First-principles data

DFT-PBE run on MgCdZn2Te4 [Cm], (001) biaxial strain, ε∥ = +2.25%, ε⊥ = 0 finished: calculated direct band gap = 0.934 eV
DFT-PBE run on monoclinic copper difluoride [P2_1/c] (remark: not the ground state) finished: enthalpy of formation = -1.51 eV per atom; vs measured: formation enthalpy -539 kJ/mol (298 K)